Within DFT-r2SCAN, hexagonal PtAg in P6̄m2 (+0.75% uniaxial strain parallel to [0001]) is found to have a D(E) averaged from about 0.2 eV below to about 0.2 eV above E_F of 0.376 states/eV per atom, a Fermi-surface average of v_F of 9.172 10⁵ m/s, a strain energy E_s of 0.481 meV atom⁻¹ and a σ (uniaxial, tension positive) of 1.483 GPa. tetragonal NaAlH₄ in P4₂/nmc was studied in HSE06@PBE, where its calculated lowest direct bandgap equals 5.095 eV.